Simulation summary

HSE06-D3(BJ)//r2SCAN+rVV10 predicts that the etch step (*O)SiF3 + H(g) → *O• + SiHF3(g) (H• breaking the last Si-O back bond, from the Si side; once the site has reacted with 1 HF) on (0001) face of alpha-quartz SiO₂ bearing 9.7 fluorine atoms per square nanometer (cell area 1.44 nm²) (remark: one edge is a state of the slab's back) has a computed energy gap Eg of the thin slab with its surface states prior to the reaction of 7.74 eV, a highest occupied level of the slab relative to the vacuum level before reaction of -10.19 eV, an E_LUMO − E_vac of the slab before reaction of -2.46 eV, a computed band gap Eg of the thin slab after reaction (surface states included, any gas-phase product removed) of 3.61 eV, a position of the slab's highest occupied electronic level after the step and loss of any gaseous product (vacuum level set to zero) of -9.99 eV and a vacuum-referenced energy of the slab's lowest unoccupied state after reaction and desorption of any volatile product of -6.38 eV.